DFT results

1. molybdenum in Im-3m, interstitial-substitutional N-P pair (P on the Mo site), 108-site supercell, pair distance 1.73 Å, no shared host neighbors, N coordinated to 5 Mo: DFT-r2SCAN change in relaxation volume upon pair formation -2.4 Å3, maximum host-atom displacement 0.15 Å, N Bader charge -1.74 e, closest N-Mo contact 2.09 Å, P Bader charge -0.09 e, closest P-Mo contact 2.46 Å